We ran r2SCAN+rVV10 on Rb2NaAsCl6 (space group #87) and found that its Vzz(Rb) is -1.87 ×10²¹ V/m², its asymmetry parameter of the electric field gradient at Rb is 0.00, its modulus of the rubidium nuclear quadrupole coupling e²Qq/h is 6.05 MHz, its max. NQR freq. (Rb) is 3.02 MHz, its Vzz(Na) is 0.26 ×10²¹ V/m² and its asymmetry parameter of the electric field gradient at Na is 0.00.